Calculated properties

the transition state of the gas-phase oxidative addition IrCp(CO) + H2O → IrHCp(OH)(CO), triplet path
functional: ωB97X-D3(BJ)
bond-breaking O···H distance: 2.06 Å
Mayer bond order of the breaking O–H bond: 0.09
Ir···O separation in the nascent bond: 2.91 Å
MBO of the forming Ir–O bond: 0.18
Ir···H separation in the nascent bond: 1.61 Å
MBO of the forming Ir–H bond: 0.84

elemental silicon, Ni–B defect pair (Ni$_{i}$–B$_{Si}$), charge -1, C3v symmetry, local vibrational mode: the only one found about its light atoms
functional: DFT (r2SCAN)
remark: further local modes may be missing
harm. freq.: 757 cm^-1
vibrational wavenumber in the harmonic approximation using a cell with 64 sites and a single k point: 740 cm^-1
harmonic LVM frequency for ¹⁰B instead of ¹¹B at the defect B site: 790 cm^-1
ω$_{harm}$ (²⁸Si → ³⁰Si at one Si 2.03 Å from defect B): 755 cm^-1

reaction Ti(N(CH3)2)(Cp)* → Ti(N(CH3)2)* + (Cp)* on Al-terminated γ-TiAl(110)
functional: optB88-vdW//rev-vdW-DF2
remark: this method puts whole depositions too far uphill
reaction energy at infinite separation of the adsorbed species: 1.64 eV

LiF(100), reaction Li* + F* + SiBr4(g) → Li vacancy + LiBr(g) + SiFBr3(g) at a top Li atom (originally bonded to 5 F), 1.18 nm² cell
functional: RPBE//r2SCAN+rVV10
remark: r2SCAN+rVV10 missed its lab check on which materials etch
overall energy of reaction per atom etched: 2.37 eV